Q: What does DFT-LDA give for tetragonal In2TeSe (space group P4/mmm, No. 123) (remark: doubtful: it includes the strain energy of another functional's geometry)?
A: The energy of mixing from InTe and InSe in the Fm-3m structure is 27.84 meV/atom.